Simulation summary

revPBE run on Zn6S5Te in No. 156 (remark: doubtful: the gap is so narrow that the bands may be inverted) finished: hole mass (harmonic mean over directions) = 0.299 m_e
rev-vdW-DF2 run on titanium tetrachloride in No. 13, using the HfCl4 cell parameters finished: hole mass (harmonic mean over directions) = 2.644 m_e
vdW-DF-C09 run on GaAl2B3N6 in No. 8, [010] axis strained uniaxially by +0.75% (remark: doubtful) finished: hole mass (harmonic mean over directions) = 0.787 m_e
optB88-vdW run on hexagonal GST, [11-20] axis strained uniaxially by +2% finished: hole mass (harmonic mean over directions) = 0.084 m_e, energy relative to the unstrained cell = 2.106 meV/atom, uniaxial stress, positive in tension = 1.072 GPa